Task: estimate the r²SCAN+rVV10 shifted to the HSE06 gap result for Cs$_3$LaI$_6$ in P4$_2$/m, No. 84.
Answer: long-wavelength limit of the optical refractive index n$_∞$ 1.90, ε$_{inf}$ 3.60, n at 589 nm 1.96, long-wavelength refractive-index anisotropy 0.012, Δn at 589 nm 0.013 and Abbe number V$_d$ 20